Simulation summary

crystal  space group  functional  result
Ba5SrO6  C2/m, no. 12  r2SCAN  hole Fröhlich coupling constant 5.07; polaronic binding energy of a hole 276 meV; mean longitudinal optical phonon energy 50 meV
CuAu-ordered copper indium ditelluride  -  r2SCAN+rVV10 and r2SCAN  hole Fröhlich coupling constant 0.227; polaronic binding energy of a hole 4.5 meV; mean longitudinal optical phonon energy 20 meV
Cs3ZnH5  I4/mcm, no. 140  r2SCAN  hole Fröhlich coupling constant 3.65; polaronic binding energy of a hole 175 meV; h⁺ polaron eff. mass 1.8 mₑ; mean longitudinal optical phonon energy 46 meV
Ca3Si8P14  P21/c  r2SCAN  hole Fröhlich coupling constant 0.519; polaronic binding energy of a hole 15 meV; h⁺ polaron eff. mass 0.55 mₑ; mean longitudinal optical phonon energy 28 meV